crystal  system  theory  remark  etch product desorption energy [eV]
α-AlF3(01-12) with an added AlF3 monomer  reaction Al(OH)* + 2 F* → AlF2(OH)(g) at the added Al atom (originally bonded to 5 F), A = 1.92 nm² per surface cell  rev-vdW-DF2//r2SCAN+rVV10  not checked against measurements  3.23